{"compound": "trigonal CsFeMo2O8", "space_group": "P-3, trigonal", "method": "r²SCAN+U", "percent change of axes for 1 percent of volume (a)": 0.34, "percent change of axes for 1 percent of volume (c)": 0.32}
{"compound": "alpha-Na2S2", "space_group": "P-62m", "method": "r2SCAN meta-GGA", "mean on site force constant (Na) [N/m]": 37, "mean on site force constant (S) [N/m]": 103}